{"compound": "bare Ru(0001)", "system": "H2 adsorbed on a full inhibitor layer of 2,2,6,6-tetramethyl-3,5-heptanedione (enol) (bound by Hthd → C11H19O2* + ½ H2; 1.9 per nm²), 1.57 nm² cell", "method": "transition-state theory on r2SCAN+rVV10", "remark": "this method missed its lab check on layers' densities and losses", "Arrhenius activation energy for molecular desorption (250 °C) [eV]": 0.57, "log10 of the prefactor of molecular desorption in s⁻¹ at 250 °C": 15.1, "log10 of the molecular desorption rate constant in s⁻¹ at 150 °C": 8.3, "log10 of the molecular desorption rate constant in s⁻¹ at 250 °C": 9.6, "log10 of the molecular desorption rate constant in s⁻¹ at 350 °C": 10.5, "log10 of the molecular desorption rate constant in s⁻¹ at 450 °C": 11.1}
{"compound": "bare W(110)", "system": "reaction HfCl4 → HfCl3* + Cl* at a full inhibitor layer of (dimethylamino)dimethyl(3,3,3-trifluoropropyl)silane (bound by SiMe2(C2H4CF3)(NMe2) → SiC6H13NF3* + CH3*; 1.3 per nm²), less one molecule per cell,, 1.48 nm² cell, gas at 10 Pa", "method": "transition-state theory on r2SCAN+rVV10", "remark": "not checked against measurements; the product can fall back, so it assumes a further step that takes 1 s; with estimated vibrations", "log10 of the net turnover frequency in s⁻¹ at 150 °C, neglecting competing reactions": 1.9, "log10 of the net turnover frequency in s⁻¹ at 250 °C, neglecting competing reactions": 1.6, "log10 of the net turnover frequency in s⁻¹ at 350 °C, neglecting competing reactions": 1.5}
{"compound": "α-cristobalite SiO2(101) with 4.9 Cl per nm²", "system": "reaction MoOCl4 → MoOCl3* + Cl* (opening one of the surface's Si-O bonds), 1.63 nm² cell, gas at 10 Pa", "method": "transition-state theory on HSE06-D3(BJ)//r2SCAN+rVV10", "remark": "r2SCAN+rVV10 missed its lab check on sticking probabilities; a lower path may exist; with estimated vibrations", "decadic logarithm of the rate coefficient in s⁻¹ for reaction out of the adsorbed state at 250 °C": -22.6}
{"compound": "clean Pt(111) surface", "system": "reaction MoCl5 → MoCl4* + Cl* at a full inhibitor layer of pyridine (bound by pyridine → C5H4N* + ½ H2; 4.2 per nm²), less one molecule per cell,, surface cell area 1.67 nm², p = 10 Pa", "method": "transition-state theory on optB88-vdW//r2SCAN+rVV10", "remark": "not checked against measurements; an unconfirmed saddle; the inhibitors move aside, over an unknown barrier; with estimated vibrations", "Arrhenius activation energy referenced to the adsorbed state at 400 °C [eV]": 0.09, "decadic logarithm of the rate coefficient in s⁻¹ for reaction out of the adsorbed state at 400 °C": 12.5, "log10 of the forward rate per site in s⁻¹ at 400 °C, ignoring the reverse reaction": 4.1}
{"compound": "amorphous HfO2 with 6.7 OH per 100 Å² of surface", "system": "trimethylgallium adsorbed on a full inhibitor layer of butanethiol (bound by BuSH + OH* → C4H9S* + H2O; 3.3 per nm²), less one molecule per cell,, 1.19 nm² of surface per supercell", "method": "ωB97M-V//r2SCAN+rVV10", "remark": "not checked against measurements; one patch of a glass that a learned potential made", "E_ads of the molecule (negative = bound) [eV]": -1.04}
{"compound": "bare TiN(100) slab", "system": "reaction Ru(EtCp)(NC4H4) → C11H12NRu* + H* (by C-H scission, on the surface's metal atoms; Ru(EtCp)(NC4H4) = (ethylcyclopentadienyl)(pyrrolyl)ruthenium) at a full inhibitor layer of aniline (bound by aniline → C6H6N* + ½ H2; 4.5 per nm²), surface cell area 1.78 nm², p = 10 Pa", "method": "transition-state theory on rev-vdW-DF2//r2SCAN+rVV10", "remark": "not checked against measurements; from a constrained structure, not a true saddle; its electronic state is in doubt; the final products' energy is unknown; the inhibitors move aside, over an unknown barrier; with estimated vibrations", "log10 of the net turnover frequency in s⁻¹ at 150 °C, neglecting competing reactions": -51.8, "log10 of the net turnover frequency in s⁻¹ at 250 °C, neglecting competing reactions": -42.1, "log10 of the net turnover frequency in s⁻¹ at 350 °C, neglecting competing reactions": -35.5}
{"compound": "bare Cu(111)", "system": "bis(ethylcyclopentadienyl)ruthenium adsorbed on a full inhibitor layer of 1-hexene (bound by BuCHCH2 → C6H11* + ½ H2; 2.7 per nm²), less one molecule per cell,, 1.48 nm² cell", "method": "transition-state theory on r2SCAN+rVV10", "remark": "not checked against measurements; the inhibitors move aside, over an unknown barrier; with estimated vibrations", "Arrhenius activation energy for molecular desorption (250 °C) [eV]": 1.13, "log10 of the prefactor of molecular desorption in s⁻¹ at 250 °C": 18.2, "log10 of the molecular desorption rate constant in s⁻¹ at 150 °C": 4.8, "log10 of the molecular desorption rate constant in s⁻¹ at 250 °C": 7.4, "log10 of the molecular desorption rate constant in s⁻¹ at 350 °C": 9.1}
{"compound": "disordered RuO2 layer on Ru(0001), with 3.8 OH per nm² (a model of ruthenium's native oxide)", "system": "reaction Ru(tmm)(CO)3 → Ru(tmm)(CO)2* + CO (Ru(tmm)(CO)3 = tricarbonyl(trimethylenemethane)ruthenium) at a full inhibitor layer of pyridine (bound by pyridine → pyridine*; 1.9 per nm²), less one molecule per cell,, surface cell area 1.57 nm², p = 10 Pa", "method": "transition-state theory on rev-vdW-DF2//r2SCAN+rVV10", "remark": "not checked against measurements; from a constrained structure, not a true saddle; its electronic state is in doubt; one patch of a glass that a learned potential made; the products lie above the transition state; with estimated vibrations", "log10 of the reaction probability per surface collision at 250 °C": -8.2}
{"compound": "amorphous Al2O3 with 7.2 OH per 100 Å² of surface", "system": "Mo(CO)6 adsorbed on a full inhibitor layer of octylphosphonic acid (bound by OctPO3H2 → OctPO3H2*; 4.5 per nm²), less one molecule per cell,, 1.11 nm² of surface per supercell", "method": "transition-state theory on r2SCAN+rVV10", "remark": "not checked against measurements; one patch of a glass that a learned potential made; the reference layer relaxed to a lower form; the slab has a lower form; with estimated vibrations", "Arrhenius activation energy for molecular desorption (250 °C) [eV]": 0.49, "log10 of the prefactor of molecular desorption in s⁻¹ at 250 °C": 16.4, "log10 of the molecular desorption rate constant in s⁻¹ at 150 °C": 10.5, "log10 of the molecular desorption rate constant in s⁻¹ at 250 °C": 11.7, "log10 of the molecular desorption rate constant in s⁻¹ at 350 °C": 12.4}
{"compound": "hydroxylated monoclinic ZrO2(-111), with 4.5 bridging OH per nm²", "system": "reaction O-H* + MoO2(acac)2 → O-MoO2(acac)* + Hacac (MoO2(acac)2 = bis(acetylacetonato)dioxomolybdenum), 1.33 nm² cell", "method": "ωB97M-V//r2SCAN+rVV10", "remark": "not checked against measurements", "ΔE, separated reactants → adsorbed products [eV]": -2.76, "overall reaction energy, separated reactants to separated products [eV]": -1.80, "byproduct desorption energy, E_des [eV]": 0.96}
{"compound": "clean Mo(110) surface", "system": "triisobutylaluminium adsorbed on a full inhibitor layer of (dimethylamino)trimethylsilane (bound by SiMe3(NMe2) → SiC5H14N* + ½ H2; 2.0 per nm²), less one molecule per cell,, 1.54 nm² of surface per supercell", "method": "transition-state theory on optB88-vdW//r2SCAN+rVV10", "remark": "not checked against measurements; with estimated vibrations", "Arrhenius activation energy for molecular desorption (250 °C) [eV]": 2.22, "log10 of the molecular desorption rate constant in s⁻¹ at 150 °C": -5.8, "log10 of the molecular desorption rate constant in s⁻¹ at 250 °C": -0.8, "log10 of the molecular desorption rate constant in s⁻¹ at 350 °C": 2.7}
{"compound": "amorphous Ta2O5 with 4.7 OH per 100 Å² of surface", "system": "reaction MoCp2H2 → MoH(C5H5)2* + H* (MoCp2H2 = bis(cyclopentadienyl)dihydridomolybdenum), 1.27 nm² of surface per supercell", "method": "r2SCAN+rVV10", "remark": "not checked against measurements; one patch of a glass that a learned potential made; the slab has a lower form", "ΔE, separated reactants → adsorbed products [eV]": -0.29}